When Sr3Au4As2 (space group C2/m) is calculated with r2SCAN+rVV10, the density of states at the Fermi level is 0.19 per eV per atom.
When Ba2Pt3CuSi4 (space group P-4m2) is calculated with r2SCAN, the density of states at the Fermi level is 0.53 per eV per atom.
We ran r2SCAN on Sc3HfPt4 (space group Pmmm) and found that its density of states at the Fermi level is 0.61 per eV per atom.
When Y2Sc6Zr (space group P-62m) is calculated with r2SCAN, the density of states at the Fermi level is 1.20 per eV per atom.